| Compound | Space group | System | Functional | Result |
|---|---|---|---|---|
| SiC | P42/mnm | -2% uniaxial strain along [100] | Tersoff (force field) | E_strain 4.547 meV atom⁻¹; uniaxial stress (+ tensile, − compressive) -6.889 GPa |
| cubic BAs | F-43m | +2% uniaxial strain along [001], other dimensions held | DFT-PBEsol | E_strain 4.552 meV atom⁻¹; uniaxial stress (+ tensile, − compressive) 5.408 GPa |
| β-cristobalite SiO2 | I-42d | +3% biaxial strain in the (110) plane | MACE-MPA-0 (machine-learned potential) | E_strain 7.572 meV atom⁻¹; average in-plane stress (σ_xx + σ_yy)/2 (tensile > 0) 2.513 GPa |
| rutile TiO2 | P42/mnm | +3.6% shear strain between [110] and [001] | DFT (r2SCAN) | E_strain 5.389 meV atom⁻¹; shear component of the stress tensor 4.610 GPa |
| orthorhombic ZnMg3O4 | Pmm2 | -1.5% biaxial strain in the (001) plane | rigid-ion Morse (force field) | E_strain 2.373 meV atom⁻¹; average in-plane stress (σ_xx + σ_yy)/2 (tensile > 0) -2.335 GPa |
| monoclinic WO3 | P21/c | +1.2% shear strain between [001] and [010] | DFT (r2SCAN) | E_strain 0.321 meV atom⁻¹; shear component of the stress tensor 0.648 GPa |
| orthorhombic Cu5Pd3 | Cmmm | +0.8% uniaxial strain along [001] | MEAM (force field) | E_strain 0.175 meV atom⁻¹; uniaxial stress (+ tensile, − compressive) 0.576 GPa |
| GaAl2P3 | P3m1 | -2.4% uniaxial strain along [0001] | DFT-PBEsol | E_strain 5.656 meV atom⁻¹; uniaxial stress (+ tensile, − compressive) -3.624 GPa |
| In3GaSe4 | R3m | +3% biaxial strain in the (0001) plane, other dimensions held | rVV10 | E_strain 13.15 meV atom⁻¹; average in-plane stress (σ_xx + σ_yy)/2 (tensile > 0) 2.238 GPa |
| trigonal Zn2Hg4S3Se3 | P3m1 | -1.5% biaxial strain in the (0001) plane | Stillinger-Weber (force field) | E_strain 3.989 meV atom⁻¹; average in-plane stress (σ_xx + σ_yy)/2 (tensile > 0) -1.709 GPa |
| orthorhombic TiLi2K2Se4 | C222 | +2.25% shear strain between [100] and [001] | CHGNet 0.3.0+D3(BJ) (machine-learned potential) | E_strain 0.215 meV atom⁻¹; shear component of the stress tensor 0.122 GPa |
| monoclinic Al3Ga2InAs4Sb2 | Cm | -1.5% uniaxial strain along [100] | PET-OMAD-S (machine-learned potential) | E_strain 1.449 meV atom⁻¹; uniaxial stress (+ tensile, − compressive) -1.201 GPa |
| tetragonal B2NP | P-4m2 | -2% uniaxial strain along [001] | DFT-PBEsol | E_strain 4.935 meV atom⁻¹; uniaxial stress (+ tensile, − compressive) -9.030 GPa |
| trigonal Hg2Cd4STe5 | P3m1 | +2% biaxial strain in the (0001) plane | DFT (r2SCAN) | E_strain 5.585 meV atom⁻¹; average in-plane stress (σ_xx + σ_yy)/2 (tensile > 0) 1.346 GPa |
| tetragonal Al4P3As | P-4m2 | +1.6% uniaxial strain along [100], other dimensions held | DFT-PBEsol | E_strain 2.417 meV atom⁻¹; uniaxial stress (+ tensile, − compressive) 2.328 GPa |
| Cd3Zn4Se7 | R3m | +2% biaxial strain in the (0001) plane, other dimensions held | DFT-PBEsol | E_strain 7.674 meV atom⁻¹; average in-plane stress (σ_xx + σ_yy)/2 (tensile > 0) 2.383 GPa |